Computed values

## AgHg2AlSe4 in I-42m, no. 121
r²SCAN+rVV10 shifted to the HSE06 gap results
n_o(589 nm): 3.02
index of refraction along c at a wavelength of 589 nm: 3.00